compound	symmetry	case	functional	remark	result
Sr3Ge2O7	I4/mmm	-	r²SCAN	-	pressure dependence ∂ν_i/∂P of the highest-frequency vibration 6.2 cm-1/GPa; mode Grüneisen parameter of the highest-frequency phonon 1.39; lowest mode Grüneisen parameter γ_i, excluding modes below 50 cm-1 0.73; bulk modulus 152 GPa
TiFeAl₂	F4̄3m	at 600 K	r²SCAN	-	lattice thermal conductivity κ_L 6.6 W m⁻¹ K⁻¹; κ_lat without phonon-isotope scattering 6.7 W m⁻¹ K⁻¹; polycrystalline lattice thermal conductivity (100 nm grain size) 5.7 W m⁻¹ K⁻¹; thermal diffusivity due to phonons 2.3 mm²/s; ρc_v 2.91 MJ/(m³ K); C_v-weighted anharmonic phonon linewidth as % of frequency 2.7
B₂AsP	P4̄m2	-	r²SCAN	-	wavenumber of the highest-lying longitudinal polar phonon 766 cm-1
rhombohedral YOF	R-3m	-	r²SCAN	-	average linear thermal expansion coefficient at room temperature 11.7 ppm/°C; mean coefficient of linear thermal expansion from 300 to 1000 K 13.0 ppm/°C; full-QHA average linear expansion coefficient α at room temperature 12.6 ppm/°C; Gruneisen constant at room temperature 1.91; thermal pressure coefficient γ_V at room temperature 5.0 MPa/K; zero-point volume expansion 0.78 % of volume
MnSc2HfS6	R3	at 300 K	r²SCAN	-	intragranular κ_lat along the a axis (grain size 100 nm) 1.7 W m⁻¹ K⁻¹; b-axis lattice thermal conductivity of a single 100 nm grain 1.7 W m⁻¹ K⁻¹; κ_L ∥ c (within one 100 nm grain) 2.0 W m⁻¹ K⁻¹
La2InSbO7	Imma	at 600 K	r²SCAN	-	ω at 50% κ_ph accumulation 56 cm-1; ω at 90% κ_ph accumulation 223 cm-1
KTbP₄O₁₂	P2₁	-	r²SCAN	signs depend on the cell's orientation	piezoelectric tensor component e34 -0.10 C m⁻²; piezoelectric tensor component e36 -0.06 C m⁻²
Zr₃GeN	Cmcm	-	r²SCAN	-	(1/ρ)(dρ/dT) at room temperature 0.39 % per K; specific electrical resistance at 77 K 4.2 μΩ-cm; 8 nm wire resistivity at room temperature along the best of three axes 29 μΩ-cm; current-weighted electron mean free path at room temperature 5.6 nm; transport relaxation time τ_tr (Drude model, 300 K) 13 fs; electronic thermal conductivity from the Wiedemann–Franz law at room temperature 20 W m⁻¹ K⁻¹
CdZnSn₂As₄	I4̄	-	HSE06 with spin–orbit coupling	-	intrinsic S_aa(300 K) -613 μV K⁻¹; intrinsic S_aa(600 K) -291 μV K⁻¹; intrinsic S_aa(900 K) -187 μV K⁻¹; undoped c-axis Seebeck coefficient at room temperature -605 μV K⁻¹; undoped c-axis Seebeck coefficient at 600 K -285 μV K⁻¹; undoped c-axis Seebeck coefficient at 900 K -181 μV K⁻¹
Pb₃Zr₂TiO₉	P3m1	-	r²SCAN	-	⟨ħω_LO⟩ 59 meV
AgCuGa₂O₄	P6̄m2	-	r²SCAN	-	ordinary refractive index 2.418; refractive index for light polarized along the c axis 2.227
V₆RhGa	Pm3̄	-	r²SCAN	-	superconducting T_c for a Coulomb pseudopotential of 0.10 10 K; superconducting T_c for a Coulomb pseudopotential of 0.16 5.3 K
HgAsP	P1	-	r²SCAN	-	upper bound on the polar well depth 27.0 meV/atom; energy of the nonpolar reference structure relative to the polar phase 27.0 meV/atom
NiSi64	P-43m	holes	r2SCAN with spin–orbit coupling	The undoped crystal's own electrons and holes change the coefficient by 10 μV/K or more up to 10¹⁸ per cm³ at 600 K and up to 10¹⁹ at 900 K, and the second set's often at heavier doping and lower temperature too. Those values, of which some even have their sign reversed, hang on the gap, and on giving electrons and holes the same relaxation time. HSE06 gives these bands a gap of 0.98 eV	maximum S²σ/τ at room temperature 23 ×10¹⁰ W/(m K² s); maximum S²σ/τ at 600 K 28 ×10¹⁰ W/(m K² s); maximum S²σ/τ at 900 K 30 ×10¹⁰ W/(m K² s)
Sc3O2F5	Pnma	at 300 K	r²SCAN	-	intragranular κ_lat along the a axis (grain size 100 nm) 5.2 W m⁻¹ K⁻¹; b-axis lattice thermal conductivity of a single 100 nm grain 2.7 W m⁻¹ K⁻¹; κ_L ∥ c (within one 100 nm grain) 3.6 W m⁻¹ K⁻¹
CuPt-ordered GaAlAs₂	-	-	r2SCAN with spin–orbit coupling	-	intrinsic carrier concentration at 900 K 9.6e+15 cm⁻³